First-principles data

OsDy2B6 [Pbam] | r2SCAN | distance between nearest boron atoms 1.72 Å | distance between the nearest osmium and boron atoms 2.34 Å | distance between the nearest dysprosium and boron atoms 2.60 Å
CuCaSr3 [Pm-3m] | r2SCAN | distance between the nearest strontium and copper atoms 3.04 Å | distance between the nearest strontium and calcium atoms 4.30 Å
BaCu2Ge [P63/mmc] | r2SCAN | distance between the nearest copper and germanium atoms 2.48 Å | distance between the nearest barium and copper atoms 3.16 Å
Pb2YSbO6 [C2/m] | r2SCAN | distance between the nearest antimony and oxygen atoms 1.98 Å | distance between the nearest yttrium and oxygen atoms 2.23 Å | distance between the nearest lead and oxygen atoms 2.57 Å
Ga10CoLa3 [Pmmm] | r2SCAN | distance between nearest gallium atoms 2.44 Å | distance between the nearest cobalt and gallium atoms 2.48 Å | distance between the nearest lanthanum and gallium atoms 3.19 Å
CeTl9Te6 [I4/m] | r2SCAN+rVV10 | distance between the nearest cerium and tellurium atoms 3.18 Å | distance between the nearest thallium and tellurium atoms 3.22 Å
InCu3Sr2Ge4 [P-4m2] | r2SCAN | distance between the nearest copper and germanium atoms 2.46 Å | distance between the nearest indium and germanium atoms 2.69 Å | distance between the nearest strontium and germanium atoms 3.26 Å
WNb2Ta [P4/mmm] | r2SCAN | distance between the nearest niobium and tungsten atoms 2.83 Å | distance between the nearest tantalum and niobium atoms 2.83 Å
OsLi7O6 [P1] | r2SCAN | distance between the nearest lithium and oxygen atoms 1.83 Å | distance between the nearest osmium and oxygen atoms 1.96 Å
Mo2YRbO8 [P-3m1] | r2SCAN | distance between the nearest molybdenum and oxygen atoms 1.72 Å | distance between the nearest yttrium and oxygen atoms 2.24 Å | distance between the nearest rubidium and oxygen atoms 3.03 Å
Pt4Cu [R-3m] | r2SCAN | distance between the nearest platinum and copper atoms 2.62 Å | distance between nearest platinum atoms 2.74 Å
Ga5CoCe [P4/mmm] | r2SCAN | distance between the nearest cobalt and gallium atoms 2.48 Å | distance between the nearest cerium and gallium atoms 3.01 Å
Mn2YC2 [Fddd] | r2SCAN | distance between the nearest manganese and carbon atoms 1.92 Å | distance between the nearest yttrium and carbon atoms 2.58 Å
LiPuSbS4 [Imma] | r2SCAN+rVV10 | distance between the nearest lithium and sulfur atoms 2.51 Å | distance between the nearest plutonium and sulfur atoms 2.67 Å | distance between the nearest antimony and sulfur atoms 2.73 Å
Gd2Rb2TeS3 [P3m1] | r2SCAN+rVV10 | distance between the nearest gadolinium and sulfur atoms 2.80 Å | distance between the nearest gadolinium and tellurium atoms 3.07 Å | distance between the nearest rubidium and sulfur atoms 3.33 Å
NiNb4P [P4/mcc] | r2SCAN | distance between nearest nickel atoms 2.48 Å | distance between nearest phosphorus atoms 2.48 Å | distance between the nearest niobium and phosphorus atoms 2.61 Å
SnInCa4P2 [Amm2] | r2SCAN+rVV10 | distance between the nearest calcium and phosphorus atoms 2.77 Å | distance between the nearest indium and tin atoms 3.22 Å
AlCsSi [P4/nmm] | r2SCAN+rVV10 | distance between the nearest aluminum and silicon atoms 2.59 Å | distance between the nearest cesium and silicon atoms 3.52 Å
Au4BaNa2 [I4/mmm] | r2SCAN | distance between nearest sodium atoms 2.75 Å | distance between nearest gold atoms 2.97 Å | distance between the nearest barium and gold atoms 3.31 Å
Bi3Mg6Sb [Cmc2_1] | r2SCAN+rVV10 | distance between the nearest magnesium and antimony atoms 2.74 Å | distance between the nearest magnesium and bismuth atoms 2.86 Å
Co2Pm5O12 [C2/m] | r2SCAN+U | distance between the nearest cobalt and oxygen atoms 1.84 Å | distance between the nearest promethium and oxygen atoms 2.34 Å
MnGeO [Imm2] | r2SCAN | distance between the nearest germanium and oxygen atoms 2.01 Å | distance between the nearest manganese and oxygen atoms 2.04 Å | distance between nearest germanium atoms 2.70 Å
Y3SbTe2 [P-3m1] | r2SCAN+rVV10 | distance between the nearest yttrium and antimony atoms 3.04 Å | distance between the nearest yttrium and tellurium atoms 3.08 Å
NiAgSn2 [P-3m1] | r2SCAN | distance between the nearest nickel and tin atoms 2.61 Å | distance between the nearest nickel and silver atoms 2.71 Å
C16H10F8I2O3S [P-1] | r2SCAN+rVV10 | distance between the nearest hydrogen and oxygen atoms 1.00 Å | distance between the nearest carbon and hydrogen atoms 1.09 Å | distance between the nearest carbon and fluorine atoms 1.33 Å | distance between the nearest carbon and oxygen atoms 1.34 Å | distance between nearest carbon atoms 1.38 Å | distance between the nearest oxygen and sulfur atoms 1.54 Å
Al7Cu5Sr [Imm2] | r2SCAN | distance between the nearest copper and aluminum atoms 2.52 Å | distance between nearest copper atoms 2.54 Å | distance between nearest aluminum atoms 2.63 Å | distance between the nearest strontium and aluminum atoms 3.03 Å
EuBa2O3Br [P4/nmm] | r2SCAN | distance between the nearest europium and oxygen atoms 2.21 Å | distance between the nearest barium and oxygen atoms 2.46 Å | distance between the nearest europium and bromine atoms 3.25 Å
Fe4O9P2 [P2_1/c] | r2SCAN+U | distance between the nearest phosphorus and oxygen atoms 1.52 Å | distance between the nearest iron and oxygen atoms 1.93 Å
BaBr4 [P-1] | r2SCAN+rVV10 | distance between nearest bromine atoms 2.41 Å | distance between the nearest barium and bromine atoms 3.24 Å
Ba3InSi [C2/m] | r2SCAN | distance between nearest silicon atoms 2.54 Å | distance between the nearest barium and silicon atoms 3.35 Å | distance between the nearest barium and indium atoms 3.59 Å
Sc4Ru5In [P4/mmm] | r2SCAN | distance between the nearest scandium and ruthenium atoms 2.75 Å | distance between the nearest ruthenium and indium atoms 2.77 Å
Pd14VTa [P4/mmm] | r2SCAN | distance between nearest palladium atoms 2.71 Å | distance between the nearest vanadium and palladium atoms 2.71 Å | distance between the nearest tantalum and palladium atoms 2.72 Å